[PET-OMAD-S (machine-learned potential)] VW3 (No. 65): lowest optical phonon at the zone centre (negative if imaginary) = 91.98 cm⁻¹
[DFT-LDA] Zn2NCl (P3m1), +3% biaxial strain in the (0001) plane: lowest optical phonon at the zone centre (negative if imaginary) = 70.89 cm⁻¹
[PET-MAD-S 1.6 (machine-learned potential)] ordered PbS0.2Te0.8 (No. 139): lowest optical phonon at the zone centre (negative if imaginary) = -103.6 cm⁻¹
[GGA-PBEsol] InGaAlSb3 (No. 156): lowest optical phonon at the zone centre (negative if imaginary) = 33.30 cm⁻¹
[DFT-LDA] Na3PS4 (P-421c): lowest optical phonon at the zone centre (negative if imaginary) = 19.36 cm⁻¹, mean electronic relative permittivity = 4.558
[GFN1-xTB (tight binding)] ordered Ga0.75Al0.25As (No. 38), P = 6 GPa: lowest optical phonon at the zone centre (negative if imaginary) = 27.70 cm⁻¹
[PET-OMat-S (machine-learned potential)] BiGa2N3 (P3m1): lowest optical phonon at the zone centre (negative if imaginary) = 48.82 cm⁻¹
[GGA-PBE] wurtzite CdSe (P63mc): lowest optical phonon at the zone centre (negative if imaginary) = 35.13 cm⁻¹
[MACE-MPA-0+D3(BJ) (machine-learned potential)] YIn2GaO6 (R3): lowest optical phonon at the zone centre (negative if imaginary) = 132.6 cm⁻¹
[revPBE+D3(BJ)] germanium, two-dimensional structure: lowest optical phonon at the zone centre (negative if imaginary) = -139.9 cm⁻¹
[r2SCAN meta-GGA] gallium-I: lowest optical phonon at the zone centre (negative if imaginary) = 73.30 cm⁻¹
[MACE-MPA-0 (machine-learned potential)] BaSnS3 (P63/mmc): lowest optical phonon at the zone centre (negative if imaginary) = -52.44 cm⁻¹